{"formula": "ordered PtGe0.25Si0.75", "sg": "No. 26", "xc": "DFT (PBE)", "electronic DOS in a window of about ±0.4 eV centered on the Fermi energy [states/eV per atom]": 0.251}
{"formula": "BiSb3Se2Te4", "sg": "No. 8", "case": "2D form, 3 layers", "xc": "PBE+D3(BJ)", "remark": "doubtful", "conduction band minimum below the vacuum level [eV]": 4.42}
{"formula": "C2SiTi", "sg": "No. 186", "xc": "DFT (LDA)", "remark": "doubtful: it includes the strain energy of another functional's geometry", "E_form [eV atom⁻¹]": -0.10}
{"formula": "Heusler AlRu2Ta", "xc": "DFT (PBEsol)", "electronic DOS in a window of about ±0.2 eV centered on the Fermi energy [states/eV per atom]": 0.035}
{"formula": "Co2Li", "sg": "No. 194", "xc": "DFT (PBEsol)", "unit cell dimension a [angstrom]": 4.670, "c-axis lattice parameter [angstrom]": 7.545}
{"formula": "NbO4Y", "sg": "No. 13", "case": "(0 0 1) slab, 5.3 Å film", "xc": "PBE0@PBE", "conduction band minimum below the vacuum level [eV]": 2.02}
{"formula": "MoSe3TeW", "sg": "No. 156", "case": "neutral W-site vacancy, 24-atom cell", "xc": "r²SCAN+D3(BJ)", "remark": "doubtful: the moment doesn't fit the electron count, so bands are partly filled on this k-mesh", "M_tot per cell [μ_B]": 1.877, "maximum spin magnetic moment on a single atom [μ_B]": 0.271}
{"formula": "ordered GaP0.2As0.8", "sg": "No. 160", "case": "(11-20) slab, 7.9 Å film", "xc": "PET-OMAD-S+D3(BJ) (machine-learned potential)", "surface energy [J m-2]": 0.96}
{"formula": "O2Si", "sg": "No. 33", "case": "(0 1 0) slab, 10.6 Å film", "xc": "DFT (PBEsol)", "VBM depth below vacuum [eV]": 8.02, "expt.": "O2Si (amorphous): ionisation energy 9.4 eV"}
{"formula": "Bi2InSbTe6", "case": "neutral Te vacancy (next to 3 Bi, 1 In and 2 Sb) in a sheet, 20-atom cell, from the pure elements", "xc": "DFT (PBEsol)", "formation energy [eV]": 1.59}
{"formula": "N3NbTa2", "sg": "No. 174", "case": "Zr replacing Ta (3-fold site), 8.33% Zr", "xc": "DFT (PBE)", "unit cell dimension a [angstrom]": 5.243, "c-axis lattice parameter [angstrom]": 2.927, "average distance from the dopant site to its 3 nearest neighbors [angstrom]": 2.111, "atomic volume change ΔΩ/Ω0 [%]": 0.476}
{"formula": "hexagonal La2O3", "sg": "No. 164", "case": "(0001) slab, 18.6 Å film", "xc": "DFT (PBEsol)", "theoretical band-gap energy [eV]": 3.88, "expt.": "bulk La2O3 (P-3m1): band gap 6.0 eV (indirect, approximate)"}
{"formula": "C2PbSi", "sg": "No. 156", "case": "neutral antisite Pb on the Si sublattice (site 1 of 2), 32-atom cell, from the pure elements", "xc": "MACE-MPA-0 (machine-learned potential)", "formation energy [eV]": 2.94}
{"formula": "GdPt3", "sg": "No. 221", "case": "(1 1 1) slab, 11.8 Å film", "xc": "DFT (PBE)", "remark": "doubtful: it includes the strain energy of another functional's geometry", "surface energy [J m-2]": 1.41}
{"formula": "InTe", "case": "2D form", "xc": "PBE+D3(BJ)", "VBM depth below vacuum [eV]": 5.07}
{"formula": "ordered MoSe0.5Te1.5", "sg": "No. 156", "xc": "HSEsol", "theoretical width of the largest electronic gap close to EF [eV]": 1.010, "theoretical energy separation between the highest filled and lowest empty states [eV]": 1.010}
{"formula": "Ge", "sg": "No. 194", "case": "(0001) slab, 7.4 Å film", "xc": "DFT (PBEsol)", "remark": "doubtful", "surface energy [J m-2]": 0.51, "expt.": "Ge (Fd-3m): surface energy 1.06 J/m² ({111} implied)"}
{"formula": "Ca2MgO8P2", "sg": "No. 166", "xc": "MACE-MPA-0 (machine-learned potential)", "atomic volume [Å3/atom]": 11.4}
{"formula": "Mo3ReS8", "sg": "No. 25", "case": "neutral antisite S on the Mo sublattice (site 3 of 3), 24-atom cell", "xc": "PBE+D3(BJ)", "mean radial displacement of the defect's first coordination shell (positive outward) [angstrom]": 0.025, "maximum change in position of a host atom [angstrom]": 0.056}
{"formula": "Li3PS4", "sg": "No. 121", "case": "(1 0 0) slab, 8.3 Å film", "xc": "PW91", "theoretical minimum direct band gap [eV]": 2.074}
{"formula": "ordered Ga1.5Al0.5O3", "sg": "No. 146", "case": "neutral O-site vacancy (site 2 of 2), 40-atom cell, from the pure elements", "xc": "DFT (PBEsol)", "formation energy [eV]": 4.97}
{"formula": "CZn2", "sg": "No. 136", "xc": "optB86b-vdW", "electronic DOS in a window of about ±0.2 eV centered on the Fermi energy [states/eV per atom]": 0.095}
{"formula": "MgCdZn2S4", "sg": "R3m", "case": "P substituting for S (next to 1 Mg and 3 Zn), 6.25% P", "xc": "DFT (PBE)", "remark": "doubtful: the moment doesn't fit the electron count, so bands are partly filled on this k-mesh", "M_tot per cell [μ_B]": 0.560, "maximum spin magnetic moment on a single atom [μ_B]": 0.116}
{"formula": "CdHgZn2S4", "sg": "Cm", "xc": "DFT (PBEsol)", "bulk elastic modulus [GPa]": 67}
{"formula": "beta-P2W", "case": "(0 1 0) slab, 22.2 Å film", "xc": "revPBE", "WF [eV]": 4.76}
{"formula": "alpha-SiZr", "sg": "No. 62", "case": "(0 1 0) slab, 7.6 Å film", "xc": "DFT (LDA)", "remark": "doubtful: it includes the strain energy of another functional's geometry", "surface energy [J m-2]": 2.10}
{"formula": "CoCu", "sg": "No. 187", "case": "(11-20) slab, 4.9 Å film", "xc": "DFT (PBE)", "electronic DOS in a window of about ±0.2 eV centered on the Fermi energy [states/eV per atom]": 1.067, "maximum spin magnetic moment on a single atom [μ_B]": 1.803}
{"formula": "Ga4LiRu", "sg": "No. 123", "case": "neutral Ga-site vacancy, 24-atom cell", "xc": "DFT (LDA)", "electronic DOS in a window of about ±0.4 eV centered on the Fermi energy [states/eV per atom]": 0.368}
{"formula": "Y2TaNbO8", "sg": "C2", "case": "neutral Y vacancy (site 2 of 2), 24-atom cell, from the pure elements", "xc": "DFT (PBEsol)", "formation energy [eV]": 15.20}
{"formula": "AlB2N2P", "sg": "No. 8", "case": "neutral P-site vacancy, 36-atom cell", "xc": "r²SCAN+D3(BJ)", "mean radial displacement of the defect's first coordination shell (positive outward) [angstrom]": -0.094, "maximum change in position of a host atom [angstrom]": 0.585}
{"formula": "AuScSi", "sg": "No. 187", "case": "Ti replacing Sc (site 1 of 2), 12.5% Ti", "xc": "DFT (r2SCAN)", "electronic DOS in a window of about ±0.4 eV centered on the Fermi energy [states/eV per atom]": 0.340}
{"formula": "rhombohedral graphite (C)", "sg": "No. 166", "case": "N on a lattice site, 2% N", "xc": "r²SCAN+rVV10", "unit cell dimension a [angstrom]": 2.454, "c-axis lattice parameter [angstrom]": 9.952, "average distance from the dopant site to its 3 nearest neighbors [angstrom]": 1.406, "atomic volume change ΔΩ/Ω0 [%]": -0.987}